clean W(110) surface, reaction Mo(NtBu)2(NMe2)2 → Mo(NtBu)2(NMe2)* + NMe2* (Mo(NtBu)2(NMe2)2 = bis(tert-butylimido)bis(dimethylamido)molybdenum) at a full inhibitor layer of butanethiol (bound by BuSH → C4H9* + S* + ½ H2; 2.7 per nm²), simulation cell cross-section 1.48 nm² | r2SCAN+rVV10 (remark: an unconfirmed saddle; the inhibitors move aside, over an unknown barrier) | q_B(reacting W, TS) from Bader charge analysis: 0.51 e | q_B(reacting Mo, TS) from Bader charge analysis: 2.08 e | q_B(reacting N, TS) from Bader charge analysis: -1.17 e